Computed values

formula, space group, system, functional, dilatation ΔV/V [%]
molybdenum mononitride, No. 194, at p = 12 GPa, DFT (PBE), -3.151
ReMoW2S8, No. 187, at p = 0.5 GPa, r²SCAN+D3(BJ), -1.087
wurtzite cadmium(II) sulfide, -, at p = 1 GPa, DFT (PBE), -1.776
Hg2NBr, R3m, at 8 GPa, PBE+D3(BJ), -12.25
ZnO, P42/mnm, at 1.5 GPa, DFT (PBEsol), -1.150
NbMoN2, P-6m2, at 20 GPa, DFT (PBEsol), -5.027
Al2NP, No. 156, at p = 5 GPa, DFT (PBE), -4.076
Mg3YSi2, No. 191, at p = 0.5 GPa, DFT (PBEsol), -0.789
Ba2HfZrO6, P4/mmm, at 1.5 GPa, DFT (PBEsol), -0.866
AlGaNP, No. 160, at p = 5 GPa, DFT (r2SCAN), -3.684
RuTiLa2O6, No. 123, at p = 8 GPa, DFT (r2SCAN), -3.590
InBaP, No. 109, at p = 3 GPa, DFT (PBEsol), -6.378
TiTaNbC3, P-3m1, at 8 GPa, DFT (PBEsol), -2.445
WMoP2I2, No. 187, at p = 3 GPa, PBE+D3(BJ), -3.733
In2Ag3Au, No. 187, at p = 2 GPa, DFT (PBEsol), -1.827
SnAuLu, No. 186, at p = 4.5 GPa, DFT (PBEsol), -4.435